Formula & Space group & Theory & Interband ε2 (0.5 eV) & Interband ε2 (0.75 eV) & Interband ε2 (1 eV) & Interband ε2 (1.25 eV) & Interband ε2 (1.5 eV) & Interband ε2 (2 eV) \\
\hline
cubic YMgPdIn & F$\bar{4}$3m, No. 216 & r²SCAN & 36 & 43 & 29 & 21 & 12 & 5.7 \\
CaPdZn2 & Pnma & r²SCAN & 72 & 53 & 36 & 27 & 21 & 14 \\